Simulation summary

Q: What does r2SCAN+rVV10 with HSE06 band edges give for PbFCl-type calcium hydride bromide (001) with a cubic barium oxide (100) overlayer, coincidence cell 2?
A: The valence band offset ΔE_v (positive if lower in the substrate) is 3.49 eV and the conduction band offset ΔE_c (positive if lower in the substrate) is 1.57 eV.

Task: estimate the r2SCAN+rVV10 result for I4/mcm KInTe2(211) on P42/mnm SnO2(101).
Answer: W_sep 0.965 J m⁻², shortest film–substrate distance 2.17 Å and interface dipole potential -1.28 eV

Q: What does r2SCAN+rVV10 give for cubic aluminum phosphide (110) with a CrB-type tantalum monoboride (010) overlayer?
A: The shortest film–substrate distance is 2.44 Å and the interface dipole potential is -0.787 eV.

Q: What does r2SCAN+rVV10 give for Fm-3m YH2(110) on I-42d AgInTe2(110)?
A: The shortest film–substrate distance is 1.90 Å and the interface dipole potential is -2.49 eV.